{"compound": "P2Pt2SrY", "space_group": "P-3m1, No. 164", "system": "Se_{P}, 1 in 8", "method": "PBEsol+D3(BJ)-ATM", "electronic DOS in a window of about ±0.4 eV centered on the Fermi energy [states/eV per atom]": 0.294}
{"compound": "Pu2Ni2Sn", "space_group": "P4/mbm", "system": "(100) surface, 7.0 Å film", "method": "HSE06", "remark": "not the ground state; doubtful: it includes the strain energy of another functional's geometry", "surface energy σ [J/m2]": 1.18}
{"compound": "Ba2P2Sc", "space_group": "C2/c, No. 15", "system": "Se_{P}, 1 in 12", "method": "r2SCAN", "electronic DOS in a window of about ±0.4 eV centered on the Fermi energy [states/eV per atom]": 0.619}
{"compound": "Br2CsFSn (010) surface", "space_group": "P21/m, No. 11", "system": "10.9 Å film", "method": "r²SCAN+D3(BJ)+SOC", "CBM depth below vacuum [eV]": 2.56}
{"compound": "Sc3GeS2", "space_group": "Immm", "method": "r2SCAN", "enthalpy of formation [eV atom⁻¹]": -1.79}
{"compound": "Li2Na2O4Zr", "space_group": "C2/m, No. 12", "system": "Li_{i}^0, 27-atom cell, from the pure elements", "method": "HSE06", "remark": "doubtful: it includes the strain energy of another functional's geometry", "ΔEf [eV]": 1.70}
{"compound": "ordered Hf0.6Ti0.4Se2", "space_group": "C2/m, No. 12", "system": "2D sheet, 2 layers", "method": "HISS", "calculated electronic band gap [eV]": 0.97}
{"compound": "ordered Ag2Te0.5SeS1.5", "space_group": "C2/m, No. 12", "method": "PET-OMat-S (machine-learned potential)", "atomic volume [Å3/atom]": 20.7}